First-principles data

Calculations on a sheet of Bi3SbTe3Se3 with SCAN yield a calculated band gap of 0.59 eV. Calculations on a two-dimensional structure of MoSSe in #186 (2 layers) with LDA (VWN) yield a hole mass (harmonic mean over directions) of 1.126 m_e. With PBEsol, we obtain for the rock-salt yttrium antimonide(001) surface in #225 (12.2 Å film) a mean distance to the nearest neighbour of 3.019 Å, a distance between the film's outermost nuclei of 9.429 Å and a shortest distance between two atoms of 2.977 Å. Calculations on MgCdHgTe<sub>3</sub> in #21 with PET-MAD-S 1.6+D3(BJ) (machine-learned potential) yield a transverse speed of sound in a polycrystal of 1.384 km/s and an elastic Debye temperature of 143.3 K. Calculations on ZrSnC2 in P-4m2 with HSE06 (remark: doubtful: it includes the strain energy of another functional's geometry) yield an energy of mixing from ZrC and SnC in the F-43m structure of 91.85 meV/atom. Calculations on Sb<sub>2</sub>Sn<sub>2</sub>O<sub>7</sub> in #227 with SevenNet-0 (machine-learned potential) yield a Poisson's ratio (Hill average) of 0.324, a longitudinal speed of sound in a polycrystal of 6.163 km/s, a transverse speed of sound in a polycrystal of 3.146 km/s and an elastic Debye temperature of 439.3 K. With WC, we obtain for the ordered AlP<sub>0.5</sub>Sb<sub>0.5</sub>(11-20) surface in #160 (8.2 Å film) (remark: doubtful: it includes the strain energy of another functional's geometry) a surface energy of 0.65 J/m2. Calculations on Hg on the Al site (6-fold site) in Ga<sub>2</sub>Al<sub>2</sub>SiO<sub>8</sub> in #8 (1 in 4) with LAK (remark: doubtful: it includes the strain energy of another functional's geometry) yield a substitution energy of 9.75 eV.